Computed values

| Formula | System | Method | Remark | Result |
|---|---|---|---|---|
| In-Ga-O in the amorphous phase (In:Ga at. ratio 1:5) | Ga atom (neighbours O at 1.87, 1.87, 2.07 and 2.12 Å; nearest metal Ga at 2.97 Å; 3.71 Å from the defect) with the most spin in its sphere at an O vacancy holding one H (charge 0; as H on metal; the missing O was bonded to 1 In and 2 Ga; nearest metals Ga at 1.8 Å, Ga at 2.2 Å, In at 2.2 Å, Ga at 2.9 Å and Ga at 3.3 Å) | r²SCAN | a learned potential made the glass; it may ionize in a larger cell; this form is never the stable one in HSE06 | local s spin magnetization inside the PAW sphere 0.146 electrons; p-orbital spin population in the atom's PAW sphere 0.106 electrons; nd↑ − nd↓ in the atom's PAW sphere 0.008 electrons |
| am-InGaZnO4 | O atom (neighbours Ga at 1.85 Å (which has 3 O), Zn at 1.91 Å (3 O), Zn at 1.98 Å (4 O); 2.87 Å from the defect) at an O vacancy holding one H (charge 0; as H on metal; the missing O was bonded to 2 Ga and 2 Zn; nearest metals Zn at 1.7 Å, Zn at 2.0 Å, Ga at 2.2 Å, Ga at 2.4 Å and Zn at 3.4 Å) | HSE06 on r²SCAN geometries | a learned potential made the glass; this form is never the stable one in HSE06 | local s spin magnetization inside the PAW sphere 0.006 electrons; p-orbital spin population in the atom's PAW sphere 0.054 electrons |